Computed values

[DD-PBE0 on HSE06 geometries] diamond cubic elemental silicon, complex formed by the H interstitial and a substitutional Au dopant (H(i)–Au(Si)), charge 0, spin 1, about Cs symmetry, nucleus: Si with 4 Si at 2.36 to 2.37 Å, 6.01 Å from the atom with the most spin, mean of 2 alike (remark: the ground state is unsure; the isotropic part lacks core polarization): isotropic ²⁹Si hyperfine coupling a = -9.92 MHz, axial ²⁹Si hyperfine coupling b (A∥ = a + 2b) = -2.21 MHz